Compound & Symmetry & Case & Theory & Result \\
\hline
eta-phase CCo3W3 & - & - & r2SCAN meta-GGA & formation enthalpy 0.0 eV atom⁻¹ \\
Ni6ScSi4 & No. 187 & - & r2SCAN meta-GGA & mass per unit volume 6.39 g/cc; energy above the convex hull of competing phases -19 meV atom⁻¹; energy of cohesion 5.28 eV atom⁻¹; D(EF) 0.47 per eV per atom \\
hexagonal NbSi2 & - & Al at infinite dilution & r2SCAN meta-GGA & enthalpy of solution of Al substituting for Nb 1.78 eV; solution energy of Al on the Nb site at saturation 1.88 eV; Al_Nb defect relaxation volume ΔV_rel -0.6 Å^3; solute–vacancy binding energy of Al substituting for Nb 0.67 eV \\
InAl2AsP2 & Cmc21 & - & r2SCAN+rVV10 & formation enthalpy -0.6 eV atom⁻¹ \\
SbTe6Y3 & No. 12 & - & r2SCAN+rVV10 & G 23 GPa; modulus of elasticity 56 GPa \\
AsP3Sn2Zn2 & No. 5 & - & HSE06 hybrid DFT & total magnetic moment per atom 0.0 μ_B/atom \\
Al12Pd7 & No. 156 & - & MS2 & formation enthalpy -0.7 eV atom⁻¹ \\
GePSe & No. 52 & - & r2SCAN+rVV10 & V/N 24 Å³ per atom \\